Calculated properties

compound; space group; case; method; remark; result
ZrO2; Pca21; Nb substituting for Zr, 25% Nb; GGA-PBEsol; -; net μ_spin per cell 1 Bohr magnetons
Mg2ZnO3; P-6m2; Au substituting for Mg (site 3 of 3), 1 in every 16 substituted; GGA-PBEsol; -; "net μ_spin per cell 1 Bohr magnetons; largest single-site spin moment (m_max) 0.424 Bohr magnetons"
LaIn2N3; P-3m1; neutral N self-interstitial, cell size N_atoms = 24; HSEsol; doubtful; "net μ_spin per cell 0.500 Bohr magnetons; largest single-site spin moment (m_max) 0.103 Bohr magnetons"
Sc2CSe; R3m; neutral Sc vacancy (7-fold site), cell size N_atoms = 28; GGA-PBE; -; "net μ_spin per cell 3 Bohr magnetons; largest single-site spin moment (m_max) 0.697 Bohr magnetons"
scheelite-type calcium selenate; -; neutral Se vacancy, cell size N_atoms = 24; r2SCAN+D3(BJ); -; "net μ_spin per cell 2 Bohr magnetons; largest single-site spin moment (m_max) 0.491 Bohr magnetons"
InGa2N3; P3m1; Zn substituting for Ga (site 3 of 4), 1 in 12; GGA-PBEsol; doubtful; "net μ_spin per cell 0.245 Bohr magnetons; largest single-site spin moment (m_max) 0.028 Bohr magnetons"
ordered AlAs0.5Sb0.5; Cm; neutral Sb vacancy (site 1 of 2), cell size N_atoms = 32; HSE; -; "net μ_spin per cell 1 Bohr magnetons; largest single-site spin moment (m_max) 0.130 Bohr magnetons"
zinc-blende gallium antimonide; -; neutral Ga vacancy, cell size N_atoms = 32; GGA-PBE; doubtful: the moment doesn't fit the electron count, so bands are partly filled on this k-mesh; "net μ_spin per cell 0.897 Bohr magnetons; largest single-site spin moment (m_max) 0.046 Bohr magnetons"
lead(II) oxide; -; Al substituting for Pb in a sheet, 25% Al substitution; WC; -; "net μ_spin per cell 1 Bohr magnetons; largest single-site spin moment (m_max) 0.571 Bohr magnetons"
HfTi3O8; Cm; N substituting for O (site 1 of 8), 1 in 24; r²SCAN; -; "net μ_spin per cell 1 Bohr magnetons; largest single-site spin moment (m_max) 0.564 Bohr magnetons"
MnHfO3; R3c; In substituting for Mn, 1 in every 8 substituted; DFT-LDA; -; "net μ_spin per cell 4.021 Bohr magnetons; largest single-site spin moment (m_max) 3.803 Bohr magnetons"
hexagonal GST-147; -; Mn substituting for Sb (site 2 of 2), 1 in every 12 substituted; GGA-PBE; doubtful: the moment doesn't fit the electron count, so bands are partly filled on this k-mesh; "net μ_spin per cell 4.157 Bohr magnetons; largest single-site spin moment (m_max) 4.300 Bohr magnetons"